Calculated properties

Compound	Space group	System	Functional	Remark	Surface energy per unit area [J m-2]	lab value
cobalt metal (Co)	Fm-3m	(111) face, 16.0 Å slab	GGA-PBEsol	-	2.48	Co (Fm-3m): mean surface energy 1.95 J/m² (solid at melting point)
metacinnabar (mercury(II) sulfide)	-	(110) face, 6.2 Å slab	GGA-PBE	-	0.21	-
niobium monoarsenide (NbAs)	I41md	(110) face, 7.3 Å slab	SCAN	doubtful: it includes the strain energy of another functional's geometry	2.03	-
GaVS4	Cmcm	(110) surface, 16.9 Å film	PET-OMAD-S (machine-learned potential)	-	0.81	-
Hg3In	Pmmn	(100) surface, 5.7 Å film	PET-OMAD-S (machine-learned potential)	-	0.31	-
IrPdSi2	Pmn21	(100) face, 7.0 Å slab	GGA-PBEsol	-	2.09	-
Ge2PdPt	Pmc21	(010) face, 6.2 Å slab	PET-OMAD-S (machine-learned potential)	-	1.72	-
B11 TiAg	P4/nmm	(100) surface, 4.3 Å film	EAM (force field)	-	1.33	-
wurtzite magnesium telluride	-	(11-20) face, 11.4 Å slab	PET-MAD-S 1.6 (machine-learned potential)	-	0.34	-
AlAs2Ga2Sb	Pmn21	(100) face, 4.1 Å slab	vdW-DF-C09	doubtful: it includes the strain energy of another functional's geometry	0.67	-
AlBN2	P3m1	(11-20) face, 5.7 Å slab	GGA-PBEsol	-	0.90	-
LiPtSc2	Fm-3m	(110) face, 4.6 Å slab	DFT-LDA	doubtful: it includes the strain energy of another functional's geometry	1.32	-